Computed values

DFT (PBEsol) gives a neutral nickel-site vacancy (site 1 of 3) in hexagonal Ni$_7$V [P$\bar{6}$m2] (supercell size: 24 atoms) a N(E) within ~0.4 eV of E$_F$ of 1.474 states/eV per atom, a spin polarization P close to the Fermi level of -7.34 %, a net μ$_{spin}$ per cell of 1.389 μB and a largest single-site spin moment (m$_{max}$) of 0.188 μB.